With MS2, we obtain for BaSiO3 (space group Pm-3m) (in the unit cell of SrSiO3) an average electron effective mass of 0.30 m₀. With rVV10, we obtain for C50H56F4N4O2 (space group P-1) an average electron effective mass of 1.80 m₀. Calculations on CdBaO2 (space group P4/nmm) with mBJ yield an average electron effective mass of 0.35 m₀. With HSE06 hybrid DFT, we obtain for BiLaZn2O6 (space group R-3) (+5.4% shear deformation between [11-20] and [1-100]) an average electron effective mass of 0.45 m₀.